Calculated properties

Formula & Symmetry & System & Functional & Isotropic ⁷Li hyperfine coupling a [MHz] & Axial ⁷Li hyperfine coupling b (A∥ = a + 2b) [MHz] & Quadrupole coupling eQVzz/h of ⁷Li [MHz] & Net spin on the atom (in its Voronoi cell) [electrons] \\
\hline
GaInO$_{4}$Zn & P2/m & fluorine–lithium complex (FO–LiZn), Ga and Zn ordered in rows, charge +1, spin 1/2, on the O site with 3 In and 1 Zn at a mean 2.12 Å, about Cs symmetry, nucleus: Li with 4 O at 1.90 to 2.13 Å and 1 F at 2.08 Å, part of the defect, 2.13 Å from the atom with the most spin & HSE06 & -1.83 & 2.17 & 0.15 & -0.004 \\